LAK gives RhMoTi$_{2}$ (space group No. 225) (keeping the Ti$_{2}$MoCo lattice) a mean density of states in a window of roughly ±0.2 eV centred on E$_{F}$ of 0.822 states/eV per atom and a mean magnitude of the group velocity on the Fermi surface of 3.920 10⁵ m/s. DFT (r2SCAN) predicts that Au$_{3}$AsO$_{6}$ (space group No. 65) has a mean atomic volume of 12.9 Å^3/atom. r2SCAN+rVV10 predicts that PbSrPBr (space group R3m) (+0.5% uniaxial strain along [1-100]) has an average transverse strain of -0.157 %. DFT (LDA) gives Ga4AlP5 (space group R3m) a harmonic mean of the directional hole effective masses of 0.213 m0.